Compound; Case; Theory; Remark; Result
2H-aluminum nitride; V_N–Ga_Al complex, spin state with total moment 0 μB for defect charge +3 and 1 μB for defect charge +2; r2SCAN; -; "total mass-weighted distortion ΔQ (+3/+2) 2.91 amu^½ Å; max. atomic displacement, +3/+2 0.25 Å"
4H-silicon carbide; P_C–Mg_Si complex, on the quasi-cubic site of C and the quasi-cubic site of Si, net spin 2 μB at charge +1 and 1 μB at charge 0; HISS; the spin is unsure; "total mass-weighted distortion ΔQ (+1/0) 0.99 amu^½ Å; max. atomic displacement, +1/0 0.08 Å"